Simulation summary

V5Si4 (space group P41212) was studied in DFT (r2SCAN), where its V/N equals 13.2 Å³ per atom.